DFT results

hydroxyl-covered wurtzite-type ZnO(0001) bearing 5.6 bridge-bonded OH groups per square nanometer, O atom (in C2H5O; bonded to C, and to Zn of the surface; accepting 2 H bonds from O) of reacted EtOH (split into C2H5O (on Zn) and H (on O)), surface concentration Γ = 0.92 nm⁻² / PBEsol ΔSCF on r2SCAN+rVV10 geometries (remark: not checked against measurements; the slab has an unscreened polarization field; other products may be lower) / core-level O 1s binding-energy shift (relative to O bonded to H and C in gaseous EtOH): -4.67 eV
InGaZnO4 (indium gallium zinc oxide) (#10), Li_Zn-Al_Zn complex, Ga and Zn ordered in rows, charge 0, atom: O with 2 Ga at 1.87 to 2.03 Å, 1 Li at 1.96 Å and 1 Zn at 1.96 Å, 2.0 Å from the defect / HSE06 ΔSCF on r2SCAN geometries (remark: such values missed their lab check) / core-level O 1s binding-energy shift (relative to the same site in the perfect crystal): -0.37 eV / core-level O 1s binding-energy shift (relative to the mean over O's sites in the perfect crystal): -0.31 eV
amorphous In-Ga-Zn oxide (In:Ga:Zn = 5:1:3), O atom (neighbours Zn at 1.89 Å (which has 4 O), Zn at 1.98 Å (4 O), In at 2.08 Å (6 O), In at 2.32 Å (6 O)), defect-free, quenched sample 3 / r2SCAN ΔSCF (remark: not checked against measurements; a learned potential made the glass) / core-level O 1s binding-energy shift (relative to its element's mean in the defect-free film): -0.14 eV
sandwich of non-crystalline HfO2 between TaN(001) slabs (oxygen content raised by 4.8 atoms per nm²), O atom (bonded to 3 Hf at 2.09 to 2.33 Å and 1 Ta at 2.10 Å; 2.0 Å into the amorphous HfO2 from the electrode's outer plane) in a stack / r2SCAN ΔSCF (remark: atoms' shifts narrowly missed their lab check; one small model of the interface; the stack has a lower, rebuilt form; the shift's zero is unsure by a few tenths of an eV) / core-level O 1s binding-energy shift (relative to the mean line 3 to 5.5 Å from the metal in the amorphous HfO2): 0.03 eV
hafnon (HfSiO4), V_O-V_Hf complex, charge -2, atom: O with 1 Si at 1.58 Å and 1 Hf at 2.06 Å, 2.2 Å from the defect / HSE06 ΔSCF on r2SCAN geometries (remark: such values missed their lab check) / core-level O 1s binding-energy shift (relative to the perfect crystal): -2.01 eV
SiO2/Si(001) interface, O atom (bonded to 2 Si at 1.62 to 1.63 Å with an angle of 131°; 3.3 Å from the defect's centre; 3.0 Å into the amorphous SiO2 from the interface) at a Si dangling bond (backed by three Si, a model of the Pb1 centre) with added SH (charge 0; 0.4 Å into the amorphous SiO2 from the interface) in a stack / HSE06 ΔSCF (remark: atoms' shifts narrowly missed their lab check; one small model of the interface) / core-level O 1s binding-energy shift (relative to the mean line inside the amorphous SiO2 without the defect): -0.20 eV
HfO2/SiO2 on Si(110), O atom (bonded to 2 Si at 1.64 Å with an angle of 129°; 3.0 Å from the defect's centre; 1.5 Å into the amorphous SiO2 from the Si/SiO2 interface at the channel's upper face) at a Si dangling bond (backed by three Si, a centre of the Pb family) (charge 0; spin moment 1 μB; 0.9 Å into the Si from the Si/SiO2 interface at the channel's upper face) in a stack / r2SCAN ΔSCF on HSE06 geometries (remark: atoms' shifts narrowly missed their lab check; one small model of the interface; the mean of any spin-split line) / core-level O 1s binding-energy shift (relative to the same atom without the defect): 0.08 eV
amorphous oxide with a metal composition of In:Ga:Zn = 3:2:1, hydroxyl's O at interstitial H (charge -1; with two electrons trapped on metals) / HSE06 ΔSCF on r2SCAN geometries (remark: a learned potential made the glass; without the cell's charged background, about 0.2 eV higher per unit of positive charge; some sites may ionize in a larger cell; some sites include a lasting rearrangement of the glass; most sites are probably less stable than at charge +1) / core-level O 1s binding-energy shift (relative to its element's mean in the defect-free film, mean over 8 sites): 0.95 eV / core-level O 1s binding-energy shift (relative to its element's mean in the defect-free film, lowest of 8 sites): 0.35 eV / core-level O 1s binding-energy shift (relative to its element's mean in the defect-free film, highest of 8 sites): 1.30 eV